Simulation summary

Q: What does PBEsol give for Cd at the In position (Cd_In) (site 1 of 4) in As3In4Sb in R3m, no. 160 (25% Cd-doped)?
A: The theoretical occupied-unoccupied gap is 0.000 eV.

Q: What does LDA give for substitutional I (I_Te) in trigonal tellurium (on 1 of 27 sublattice sites)?
A: The theoretical occupied-unoccupied gap is 0.000 eV.

Task: estimate the WC result for a neutral As vacancy (V_As) (next to 4 Al) in Al2As3Ga2Sb in R3m, no. 160 (supercell of 32 atoms).
Answer: theoretical occupied-unoccupied gap 0.000 eV

Q: What does PBE+D3(BJ) give for Al at the Hf position (Al_Hf) (site 1 of 2) in HfSSe in P3m1, no. 156 (on 1 of 8 sublattice sites)?
A: The theoretical occupied-unoccupied gap is 0.000 eV.

Task: estimate the vdW-DF-cx result for P substituting for Si in SiGe in P3m1 (1 in 18).
Answer: theoretical occupied-unoccupied gap 0.000 eV

Q: What does PBEsol give for a neutral Bi-on-Mn antisite (site 1 of 2) in MnBi2Se4 in P-1 (28-atom cell) (remark: not the ground state; doubtful: the moment doesn't fit the electron count, so bands are partly filled on this k-mesh)?
A: The theoretical occupied-unoccupied gap is 0.000 eV.

Q: What does PBE+D3(BJ) give for Pb at the In position (Pb_In) in Ga3InSSe3 in P3m1, no. 156 (on 1 of 4 sublattice sites) (remark: doubtful: the moment doesn't fit the electron count, so bands are partly filled on this k-mesh)?
A: The theoretical occupied-unoccupied gap is 0.000 eV.

Task: estimate the AM05 result for a neutral Ge vacancy (next to 4 Si) in Ge2Si in Pmn21 (24-atom cell).
Answer: theoretical occupied-unoccupied gap 0.000 eV

Task: estimate the PBE+D3(BJ) result for Bi at the S position (Bi_S) (site 2 of 6) in S3SeSn2 in P3m1, no. 156 (16.7% Bi-doped).
Answer: theoretical occupied-unoccupied gap 0.000 eV

Q: What does PBEsol give for neutral S on the Se site (S_Se) in Pb2S3SeSn2 in P1, no. 1 (supercell of 32 atoms) (remark: doubtful: the k-points may have missed a band edge, or a crossing of bands)?
A: The theoretical occupied-unoccupied gap is 0.000 eV.

Task: estimate the PBE+D4 result for As at the Se position (As_Se) (site 3 of 3) in GaIn3Se3Te in P3m1, no. 156 (8.33% As-doped).
Answer: theoretical occupied-unoccupied gap 0.000 eV

Task: estimate the HSE06@PBE result for barium hexafluoroplumbate(IV) (BaPbF6) in R-3m, no. 166 (with +1.6% equibiaxial strain applied parallel to (0001)).
Answer: theoretical occupied-unoccupied gap 5.059 eV

Task: estimate the r²SCAN0 result for K at the Ba position (K_Ba) in Ba2HfO6Zr in P4/mmm, no. 123 (25% K-doped).
Answer: theoretical occupied-unoccupied gap 0.000 eV

Q: What does HSE06@PBE give for Te substituting for Cl (site 1 of 3) in NbCl4 in C2/m (1 in 24)?
A: The theoretical occupied-unoccupied gap is 1.039 eV, the net μ_spin per cell is 1 μB and the maximum local spin moment is 0.336 μB.

Q: What does PBEsol give for Ti at the Cr position (Ti_Cr) in cadmium selenochromite (CdCr2Se4) in I41/amd, no. 141 (on 1 of 8 sublattice sites) (remark: doubtful: the moment doesn't fit the electron count, so bands are partly filled on this k-mesh)?
A: The theoretical occupied-unoccupied gap is 0.000 eV.

Task: estimate the PW91 result for a two-dimensional structure of HfSTe (biaxial strain ε_∥ = +2.4%).
Answer: theoretical occupied-unoccupied gap 0.076 eV

Q: What does LDA give for In at the Hg position (In_Hg) (site 1 of 3) in Cd3Hg3Se5Te in P3m1, no. 156 (11.1% In-doped)?
A: The theoretical occupied-unoccupied gap is 0.000 eV.

Task: estimate the LDA result for a neutral Cr vacancy (V_Cr) (site 3 of 3) in chromic sulfide (Cr2S3) in R-3, no. 148 (supercell of 30 atoms) (remark: doubtful: the moment doesn't fit the electron count, so bands are partly filled on this k-mesh).
Answer: theoretical occupied-unoccupied gap 0.000 eV

Q: What does PBE give for a neutral Ge vacancy (V_Ge) in GeSi7 in I-42m, no. 121 (supercell of 32 atoms)?
A: The theoretical occupied-unoccupied gap is 0.000 eV.

Task: estimate the PBEsol result for Cd at the Ag position (Cd_Ag) in AgAsSr in P63/mmc, no. 194 (on 1 of 8 sublattice sites).
Answer: theoretical occupied-unoccupied gap 0.000 eV

Task: estimate the PBE result for As at the Se position (As_Se) (next to 2 Pt and 1 Sn) in PtS2Se2Sn in Pm, no. 6 (on 1 of 8 sublattice sites).
Answer: theoretical occupied-unoccupied gap 0.000 eV

Task: estimate the PBE result for Cd at the Ga position (Cd_Ga) in gallium(III) antimonide (GaSb) (on 1 of 16 sublattice sites).
Answer: theoretical occupied-unoccupied gap 0.000 eV

Q: What does optB88-vdW give for I at the Te position (I_Te) (site 1 of 4) in Mo3Se4Te4W in P3m1, no. 156 (on 1 of 12 sublattice sites)?
A: The theoretical occupied-unoccupied gap is 0.000 eV.

Q: What does PBEsol give for Pt substituting for Cr in spinel CdCr2S4 in Fd-3m (25% Pt) (remark: doubtful: the moment doesn't fit the electron count, so bands are partly filled on this k-mesh)?
A: The theoretical occupied-unoccupied gap is 0.000 eV.

Q: What does LDA give for In at the Sn position (In_Sn) in PbSeSnTe in R3m, no. 160 (on 1 of 7 sublattice sites)?
A: The theoretical occupied-unoccupied gap is 0.000 eV.

Task: estimate the PBE0@PBE result for a neutral Se vacancy (V_Se) (site 5 of 5) in Al8S3Se5 in P3m1, no. 156 (supercell of 48 atoms).
Answer: theoretical occupied-unoccupied gap 2.324 eV

Task: estimate the LDA result for neutral Se on the Sb site (Se_Sb) (site 2 of 4) in S5Sb4Se in P1, no. 1 (supercell of 30 atoms) (remark: doubtful: the moment doesn't fit the electron count, so bands are partly filled on this k-mesh).
Answer: theoretical occupied-unoccupied gap 0.000 eV

Q: What does LDA give for Sb substituting for Te (site 2 of 2) in Sn2Ge4Se3Te3 in Cm (16.7% Sb)?
A: The theoretical occupied-unoccupied gap is 0.000 eV.

Task: estimate the HSE06@PBE result for Au at the Zn position (Au_Zn) in Mg3O4Zn in C2/m, no. 12 (on 1 of 4 sublattice sites).
Answer: theoretical occupied-unoccupied gap 1.957 eV, net μ_spin per cell 1 μB and maximum local spin moment 0.489 μB

Task: estimate the HSE06 result for Ca4In4SbAs3 in R3m.
Answer: theoretical occupied-unoccupied gap 0.131 eV

Q: What does PBEsol give for Ga substituting for Al (next to 1 As and 3 Sb) in Al3BiAsSb in P3m1 (1 in 12)?
A: The theoretical occupied-unoccupied gap is 0.000 eV.

Q: What does PBE give for a neutral P-on-Ga antisite (site 2 of 4) in Ga4Al2N3P3 in P3m1 (36-atom cell)?
A: The theoretical occupied-unoccupied gap is 0.000 eV.